With PBEsol, we obtain for the (C<sub>S</sub>–N<sub>S</sub>) defect complex in 2H-WS<sub>2</sub> [P6<sub>3</sub>/mmc] (2H polytype, at the measured lattice, charge -1, C3v symmetry, local vibrational mode: the 3rd highest of 4, 2-fold degenerate) a harmonic vibrational frequency of 653 1/cm.
Calculations on Mn<sub>B</sub> in Al<sub>7</sub>BN<sub>8</sub> [Cm] (ordered alloy, chemical potentials referenced to the elemental phases) with rev-vdW-DF2 with HSE06 band edges (remark: not checked against measurements) yield a formation energy (E<sub>F</sub> = E<sub>g</sub>/2) of 0.89 eV and a favoured charge state with the Fermi energy at the middle of the band gap of -1 e.